DFT results

When In-site Zr in wurtzite indium mononitride [P63mc] (charge state +1) is calculated with r2SCAN meta-GGA, the on-site IFC of Zr (softest axis) is 21.6 eV/Å², the intermediate principal value of the onsite force-constant tensor Φ_ii of the zirconium atom is 23.7 eV/Å² and the on-site IFC of Zr (stiffest axis) is 23.7 eV/Å².